{"formula": "Sn5Fe10Nb3Ti2", "sg": "Immm, #71", "xc": "DFT (r2SCAN)", "calculated band gap E_g [eV]": 0.00}
{"formula": "HgSrS2", "sg": "R-3m, #166", "xc": "hybrid DFT (HSE06)", "calculated band gap E_g [eV]": 3.15}
{"formula": "TiNiYS5", "sg": "Cm, #8", "xc": "r2SCAN+rVV10", "density [g/cm3]": 3.81, "formation energy ΔE_cp relative to the most competing phases [meV atom⁻¹]": 101, "E_coh [eV/atom]": 5.07, "total density of states (TDOS) at E_F [per eV per atom]": 0.19}
{"formula": "K2CuFe2S4H", "sg": "Aem2, #39", "xc": "DFT (r2SCAN)", "maximum spin polarization of the current over all directions [%]": 0.00, "maximum altermagnetic splitting ΔE_max [eV]": 0.00, "average altermagnetic spin splitting [eV]": 0.000, "energy of the lowest non-altermagnetic order relative to the lowest altermagnetic order [meV per magnetic atom]": 0.0}
{"formula": "ordered Cd0.5Zn0.5Sb (1 0 -2)", "sg": "P2_1/m, #11", "xc": "DFT (r2SCAN)", "surface energy per unit area [J m-2]": 0.30}
{"formula": "YBO3 (0 0 1)", "sg": "Pnma, #62", "xc": "DFT (r2SCAN)", "remark": "perhaps lowered by a distortion", "surface energy per unit area [J m-2]": 0.46}
{"formula": "TiCr2Ir3", "sg": "I41/amd", "xc": "DFT (r2SCAN)", "maximum local moment m_max [Bohr magnetons]": 2.63, "magnetic polarization J [T]": 0.00, "unsigned degree of spin polarisation at E_F [%]": 0.00, "FM stabilisation energy against the most favourable competing order [meV per magnetic atom]": -128}
{"formula": "CrYLaO6", "sg": "Pc, #7", "xc": "DFT (r2SCAN)", "calculated band gap E_g [eV]": 2.32}
{"formula": "V2O5", "sg": "C2/m", "xc": "HSE06+D3", "B (HSE06) [GPa]": 64, "G_HSE06 [GPa]": 32, "modulus of elasticity (HSE06) [GPa]": 82, "observed": "V2O5 (Pmmn): bulk modulus 50 GPa"}
{"formula": "Ta2Zr5La3", "sg": "P2/m, #10", "xc": "DFT (r2SCAN)", "volume per atom [Å3/atom]": 25.8}
{"formula": "Fe2LaSi2", "sg": "I4/mmm, #139", "xc": "DFT (r2SCAN)", "volume per atom [Å3/atom]": 17.1}
{"formula": "W2InYN6", "sg": "C2/c, #15", "xc": "DFT (r2SCAN)", "heat of formation [eV/atom]": -0.67}
{"formula": "Ga3N2", "sg": "P3m1, #156", "xc": "DFT (r2SCAN)", "volume per atom [Å3/atom]": 12.9}
{"formula": "ZnCoO2", "sg": "Pmn21", "xc": "r2SCAN+U", "net magnetic moment μ [Bohr magnetons per atom]": 0.00}
{"formula": "GaCrVN (1 0 2)", "sg": "Pnma, #62", "xc": "DFT (r2SCAN)", "vacuum work function [eV]": 4.30}
{"formula": "InScRb2F6", "sg": "Fm-3m, #225", "xc": "DFT (r2SCAN)", "heat of formation [eV/atom]": -3.25}